Simulation summary

compound, symmetry, theory, result
LaYMn4Si4, No. 123, r2SCAN meta-GGA, plasma frequency 1.61 eV; rms Fermi velocity 1.77 ×10⁵ m/s; resistivity times mean free path 37.7 ×10⁻¹⁶ Ω m²; lowest plasma frequency 1.50 eV; highest plasma frequency 1.66 eV; resistivity times mean free path along best axis 34.4 ×10⁻¹⁶ Ω m²
TiMoGaC, No. 186, r2SCAN meta-GGA, plasma frequency 3.78 eV; rms Fermi velocity 4.22 ×10⁵ m/s; resistivity times mean free path 15.1 ×10⁻¹⁶ Ω m²; lowest plasma frequency 2.74 eV; highest plasma frequency 4.20 eV; resistivity times mean free path along best axis 12.4 ×10⁻¹⁶ Ω m²
Sr2CaPuO6, No. 14, r2SCAN meta-GGA, energy above hull 0.0 meV/atom; cohesive energy 5.72 eV/atom; density 6.15 g/cm³; formation energy with spin-orbit coupling -3.172 eV/atom
Hf2RuAu3, No. 99, r2SCAN meta-GGA, unscreened plasma energy of free electrons 2.88 eV; least unscreened plasma energy over polarisations 2.82 eV; lowest plasmon 12.31 eV; sunlight absorbed by an opaque piece 51 %; daylight through a 10 nm film 22 %; width of hyperbolic range 0.00 eV
Sr4CuGa3, No. 25, r2SCAN meta-GGA, formation energy -0.4 eV per atom
T2-Nb5SiB2, -, r2SCAN meta-GGA, plasma frequency 3.12 eV; rms Fermi velocity 3.81 ×10⁵ m/s; resistivity times mean free path 20.4 ×10⁻¹⁶ Ω m²; lowest plasma frequency 2.95 eV; highest plasma frequency 3.20 eV; resistivity times mean free path along best axis 19.3 ×10⁻¹⁶ Ω m²
VPdCu, No. 129, r2SCAN meta-GGA, site moments (V) 0.50 μB
Rh5PtIn6, No. 65, r2SCAN meta-GGA, states at Fermi level with spin-orbit coupling 0.29 per eV per atom